α-cristobalite SiO2(101) with 4.9 single silanols per nm², band of the antisymmetric Hf-Cl stretch of Cl bonded to Hf (one mode per cell) at the reacting site after the step Zn-O-H* + HfCl4 → Zn-O-HfCl3* + HCl (earlier: ZnMe2 binds at O-H and loses Me as CH4, then H2O replaces the grafted group's Me with OH, releasing CH4), 1.6 nm² cell by rev-vdW-DF2 (remark: not checked against measurements; the product may have lower forms; less sure, as it couples to atoms that were held) => IR intensity per cell from the dynamic dipole normal to the surface 52 km/mol
Ge(100)-(2×1), with one I on each dimer atom, etch step (*Ge)2(*GeI)GeI + HI(g) → (*Ge)(*GeI)GeI2 + *GeH (HI breaking the Ge-Ge back bond), 1.28 nm² cell by r2SCAN+rVV10 => difference in outward supercell dipole between the transition state and the starting surface (TS minus surface) 0.00 e Å, charge q on the reacting I at the TS geometry by Hirshfeld partitioning 0.11 e, charge q on the reacting H at the TS geometry by Hirshfeld partitioning -0.03 e, outward supercell dipole with surface-bound products minus that of the starting surface 0.00 e Å
aqueous Si-O scission with HF₂⁻ as the etching species (Si(OH)F₂-OSiH₃ cluster for SiO₂), extra explicit waters: 6, etchant: 1 M, mechanism: associative by LC-ωPBE-D3(BJ)/SMD//B3LYP-D4 (remark: this method missed its lab check) => Gibbs energy of activation at 25 °C taken as the largest increase from the reactants or any preceding minimum 33.4 kJ/mol
the reaction TiCpCl3* → TiCpCl2* + Cl* on Si-terminated C54-TiSi2(111) precovered with 5.1 I per nm², 1.36 nm² cell by r2SCAN+rVV10//rev-vdW-DF2 (remark: the same calculation in rev-vdW-DF2 missed its lab check on clean surfaces' barriers) => barrier height from the adsorbed reactant to the transition state 0.56 eV
H₂O₂* → 2 OH* on PF₃-precovered Ir(111) (2.9 PF₃/nm²), periodic surface cell of 1.03 square nanometres by optB88-vdW//rev-vdW-DF2 (remark: the same calculation in rev-vdW-DF2 missed its lab check on clean surfaces' barriers) => barrier height from the adsorbed reactant to the transition state 0.03 eV, reverse barrier height, Eb,rev, from products at infinite separation on the surface 2.36 eV, change in transition-state energy from the clean surface, with both energies relative to the gas -0.10 eV
fluorinated (-111) facet of m-HfO₂ (θ_F = 18.3 nm⁻²), C atom (bonded to 3 H and C; C-C 1.50 Å) of intact adsorbed Si(OEt)4, coverage = 0.76/nm2 by r2SCAN+rVV10 (remark: the surface is metastable, as it has a lower form; a bond of the surface opens) => r(C-H) 1.09 Å, height h above the top non-H atom of the adsorbate-free slab 2.6 Å
amorphous indium gallium zinc oxide with an atomic ratio of In:Ga:Zn = 4:1:1, O atom (bonded to 1 In and 2 Zn at 1.88 to 2.07 Å), pristine structure from quench run 7 by LAK on r2SCAN geometries (remark: such values missed their lab check; a learned potential made the glass) => C_Q (e²qQ/h) of ¹⁷O 4.87 MHz
cubic copper (Cu) (Fm-3m), brittle cleavage on a (100) plane containing an interstitial hydrogen layer, 3.92 H atoms/nm² (1 per 4 primitive surface cells), charge-neutral supercell, cleaved between atomic layers 1.79 Å apart by r2SCAN+rVV10 on r2SCAN geometries (remark: not checked against measurements) => relaxed cleavage energy (sum over both faces) 3.64 J m⁻²
amorphous indium gallium zinc oxide with an atomic ratio of In:Ga:Zn = 1:3:2, O atom (bonded to 1 Ga and 2 Zn; 3.11 Å from the defect) at interstitial H (charge -1; as H on metal; nearest metals Ga at 1.8 Å, Zn at 1.8 Å, Zn at 2.8 Å, In at 2.9 Å and Ga at 3.1 Å) by r²SCAN (remark: not checked against measurements; a learned potential made the glass; usually not the lowest form at this charge; without the cell's charged background, about 0.2 eV higher per unit of positive charge; with the core hole its sign may differ) => initial-state O 1s core-level shift (CLS) from the mean O binding energy in the defect-free film -0.31 eV, initial-state chemical shift of the O 1s XPS binding energy from the same atom's defect-free value -0.08 eV
CO_ad on the IrAl(110) facet terminated by both Al and Ir and already bearing Al(CH₃) at a surface density of 6.8 nm⁻², periodic surface cell of 1.02 square nanometres by rev-vdW-DF2 (remark: this method missed its lab check on clean surfaces) => adsorption energy, with more negative values meaning stronger binding -0.59 eV, change in E_ads with respect to the pristine surface (positive = less strongly bound) 1.60 eV
alpha-alumina (R-3c), complex of substitutional Zn on the Al site and substitutional Y on the Al site (Zn_Al–Y_Al), charge-state-specific ground-state geometry by DD-r2SCAN (remark: not checked against measurements) => lowest principal value of the defect elastic dipole, q = -1, Fermi energy at the valence-band maximum (expansion positive) 21.3 eV, second-largest principal value of the elastic dipole tensor Pij at q = -1 with the Fermi level at the valence band edge (positive sign for expansion) 37.3 eV, highest elastic dipole principal value for the defect with charge -1, Fermi level at the top of the valence band (expansion positive) 41.9 eV
amorphous InGaZnO₄ with 6.9 × 10¹⁴ OH groups/cm², reaction OH* + H2S → SH* + H2O (surface group's replacement), computational cell spanning 1.16 nm^2 by HSE06-D3(BJ)//r2SCAN+rVV10 (remark: not checked against measurements; one patch of a glass that a learned potential made) => adsorption energy E_ads of the reactant (negative = exothermic) -0.63 eV, reaction energy at the best site found, after byproduct desorption and relative to the separated reactants -0.61 eV
substitutional N on an O site near the amorphous HfO₂/amorphous InGaZn₄O₇ interface, at a depth of 2.8 Å in amorphous HfO₂ from interface 2, with 3 Hf and 1 Zn nearest neighbors by HSE06 (remark: one site in one model; a metastable level; includes a wider rearrangement of the stack; not converged with the cell's size; this method missed its lab check) => vertical CTL (+5 → +4) referenced to the VBM of a-InGaZn₄O₇ 3.29 eV, reorganisation energy released in charge state +4 after vertical charge transition from +5 1.38 eV, vertical CTL (+4 → +5) referenced to the VBM of a-InGaZn₄O₇ 0.39 eV, reorganisation energy released in charge state +5 after vertical charge transition from +4 1.52 eV, ΔQ (+5/+4) 5.0 amu^½ Å
interstitial fluorine in amorphous indium gallium zinc oxide (In:Ga:Zn = 2:1:2), site mean by DD-PBE0 (remark: a learned potential made the glass; not checked against measurements; a lower hop is often missed; one hop doesn't show how mobile it is) => lowest single-jump migration energy of F (charge -1) 0.77 eV
GaN(10-10), with one NH2 on each top Ga and one H on each top N, band of the N-H stretch of hydrogen-bonded NH2 bonded to Ga (one mode per cell) at the reacting site after the step N-H* + HfCl4 → N-HfCl3* + HCl, 1.0 nm² cell by r2SCAN+rVV10 (remark: not checked against measurements; the product may have lower forms) => IR intensity per cell from the dynamic dipole normal to the surface 0.6 km/mol
trigonal Al₃Ni₂ (P-3m1), bound S–vacancy pair, with the vacancy on the Ni site,, S coordinated by 7 Al by PBEsol on rescaled r2SCAN geometries (remark: not checked against measurements; the lowest interstitial has a host atom off its site, which may take a high barrier to reach; in the undisturbed crystal it would dissolve less, bind to vacancies more strongly and perhaps move faster) => ZPE-uncorrected E_bind(S_i–vacancy) with attraction taken as positive 1.25 eV, energy released when the vacancy captures an interstitial S atom (positive if exothermic, with r²SCAN zero-point correction) 1.25 eV
loss of one F atom from adsorbed Al(CH₃)₃F to the Al/Ru-terminated RuAl(110) surface, leaving Al(CH₃)₃* and F* by r2SCAN+rVV10//rev-vdW-DF2 (remark: the same calculation in rev-vdW-DF2 missed its lab check; a bond is so stretched that an adsorbate may be little more than its pieces; only an estimate, as no saddle converged; the slab's lower magnetic state isn't used) => barrier height from the adsorbed reactant to the transition state 0.25 eV
zinc-blende GaP (F-43m), Ge migration by the interstitial mechanism, path: the lowest for long-range travel, charge 0 by r²SCAN (remark: a rival form or path lies close; not checked against measurements) => lowest principal value of the migration dipole tensor, P_saddle − ⟨P_ground⟩ with the ground state averaged over its orientations (positive when it dilates the lattice) -7.0 eV, middle eigenvalue of ΔP = P_saddle − ⟨P_ground state⟩, with ⟨ ⟩ the average over orientations (positive for lattice expansion) -1.7 eV, highest principal value of the activation elastic dipole tensor (saddle point minus orientation-averaged ground state, positive for expansion) 9.2 eV
Ag substituting for Rh at the Σ5 (310)[001] symmetric tilt grain boundary in CsCl-type RhAl, most stable site, one solute atom per 0.84 nm² by r²SCAN => shortest Ag–Al interatomic distance involving the solute 2.59 Å, shortest Ag–Rh interatomic distance involving the solute 2.59 Å, silver solute atomic volume from Voronoi analysis 15.5 Å^3
tungsten (110) after deposition of 14.2 O per nm² onto the bare surface, one impact of a neutral 15 eV Ar atom, incident along the normal, aimed at a point 0.1 Å from the middle of the widest gap between the top atoms, on a line that passes 1.47 Å from O 1.2 Å above the top and 1.59 Å from O 1.2 Å above the top, slab at 0 K by r2SCAN molecular dynamics (remark: not checked against measurements; one trajectory, not a mean) => final count N_broken of broken slab bonds 0.00
In–O bond cleavage in InF₂(H₂O)-OIn(OH)₂(H₂O) (a cluster model of In₂O₃) by F⁻ in aqueous solution, extra explicit H2O: 3, etchant: 1 mol/L, path: alternative to lowest found, mechanism: metal binds incoming group first by ωB97M-V/C-PCM//B3LYP-D4 (remark: this method missed its lab check; the metal has fewer neighbors than in many solids, so may react far more easily than its film; the metal may hold too few waters; ωB97M-V's barriers on metals are below measured ones; forms with a further bridge, which can be much lower, were left out) => Gibbs energy of activation at 25 °C taken as the largest increase from the reactants or any preceding minimum 59.2 kJ/mol
β-silicon nitride, substitutional Nb on the Si site (Nb_Si), charge -1, spin 1, about Cs symmetry, nucleus: Nb with 5 N at 1.96 to 2.60 Å, part of the defect and with the most spin by HSE06 => Voronoi spin population of the atom 1.380 electrons, s-orbital spin population in the atom's PAW sphere 0.011 electrons, p-orbital spin population in the atom's PAW sphere 0.011 electrons, Nd↑ − Nd↓ in the atom's PAW sphere 1.286 electrons
clean (0001) surface of ruthenium, one impact of a neutral 75 eV Ar atom, incident along the surface normal, impact point 0.1 Å from the centre of the widest gap among the topmost atoms, path 1.46 Å from one top Ru and 1.58 Å from another top Ru, substrate at 0 K, snapshot at maximum force on the projectile by r2SCAN molecular dynamics (remark: one trajectory, not a mean) => force experienced by the projectile 135.5 eV/Å, projectile distance to the closest ruthenium atom 1.29 Å, height of the topmost host atom minus that of the projectile 0.91 Å, kinetic energy carried by the projectile 2.81 eV
MgO (Fm-3m), Ga on Mg's site next to Li on Mg's site, charge +1, spin 1/2, about Cs symmetry, nucleus: O with 6 Mg at 2.07 to 2.13 Å, 2.94 Å from the atom with the most spin, mean of 2 alike by r2SCAN on HSE06 geometries (remark: HSE06, which gave the structure, may spread the hole too far) => ¹⁷O nuclear quadrupole coupling e²Qq/h -0.63 MHz, Voronoi spin population of the atom 0.031 electrons
cubic indium oxide, substitutional C on the O site (C_O), spin magnetic moments of 1 and 0 μB in charge states +5 and +4, respectively, metastable in charge state +4 by HISS (remark: it has rearranged away from the named sites; one charge is never the lowest (negative U); the same atoms are lower as another defect; an unsure charge correction) => ΔQ (+5/+4) 4.57 amu^½ Å, largest atomic displacement between the +5 and +4 charge states 0.33 Å
antiparallel bilayer of CdI₂-type PbBr₂ sliding from AbC AcB to AbC BaC stacking, bottom-up stacking notation, uppercase anions by LDA (remark: not checked against measurements; the LDA lacks long-range dispersion) => interlayer binding energy 7.85 meV/Å²
amorphous indium gallium zinc oxide with an atomic ratio of In:Ga:Zn = 10:1:1, In atom (neighbours O at 2.13, 2.17, 2.27 and 2.34 Å; H at 1.84 and 1.87 Å; nearest metal In at 2.96 Å; 1.81 Å from the defect) at an O vacancy holding two H (charge 0; as two H on metals; the missing O was bonded to 2 In and 1 Ga; nearest metals In at 1.8 Å, In at 2.1 Å, Ga at 2.9 Å, In at 3.2 Å and In at 3.5 Å) by LAK on r2SCAN geometries (remark: such values missed their lab check, which had only other elements; a learned potential made the glass) => C_Q (e²qQ/h) of ¹¹⁵In -231 MHz, quadrupolar asymmetry 0.23
cubic cobalt disilicide (CoSi₂) (Fm-3m), Mg on Si's site near Si on Co's site by RPBE (remark: not checked against measurements) => formation energy relative to the Mg_Co substitution -0.77 eV
amorphous indium gallium oxide with an atomic In:Ga ratio of 1:2, In atom (with a share of the trapped electrons; neighbours O at 2.18, 2.21, 2.25 and 2.56 Å; nearest metal In at 3.06 Å; 3.71 Å from the defect) at interstitial H (charge -1; as a hydroxyl; nearest metals Ga at 2.4 Å, In at 2.8 Å, Ga at 2.9 Å, Ga at 3.1 Å and Ga at 3.4 Å) by LAK on r2SCAN geometries (remark: such values missed their lab check, which had only other elements; a learned potential made the glass; metals trap two of the electrons, and in HSE06 such forms are almost never as stable as charge +1) => C_Q (e²qQ/h) of ¹¹⁵In -329 MHz, quadrupolar asymmetry 0.52
an intermediate of the gas-phase ligand exchange Ti(N(CH3)2)2Cl2 + BH3 → TiH(N(CH3)2)2Cl + BH2Cl, singlet, with both the old and the new bonds by ωB97X-D3(BJ) => B–Cl distance (bond formed in the reaction) 1.92 Å, B-Cl Mayer bond order (bond formed by the reaction) 0.81
a shorted capacitor of polar (Pca21) Hf0.5Zr0.5O2 (001) between Ti-ended TiN(111) electrodes, 8 cation planes thick, ordered alloy, rock-salt TiN strained to fit the film, abrupt single-domain model, polarization counted from cubic fluorite, with Ru in place of the metal of the electrode's first plane at its top interface, polarized toward the top interface, planes counted from the interface that the polarization points away from by r2SCAN+rVV10 (remark: not checked against measurements) => LDOS at EF (cation plane 1) 0.15 per eV per cation, LDOS at EF (cation plane 2) 0.0056 per eV per cation, LDOS at EF (cation plane 3) 0.00051 per eV per cation, LDOS at EF (cation plane 4) 4.1e-05 per eV per cation, LDOS at EF (cation plane 5) 1.3e-05 per eV per cation, LDOS at EF (cation plane 6) 0.00014 per eV per cation
ZrCl₄ adsorbed on Si(111)-(1×1)-F with monolayer F termination of the top Si atoms, molecularly adsorbed at 0.87 per nm² by r2SCAN+rVV10 (remark: an idealized termination; at best metastable, as a reacted form is lower in r2SCAN+rVV10) => net Bader charge of the adsorbate 0.05 e, ΔE_vac on adsorption 0.20 eV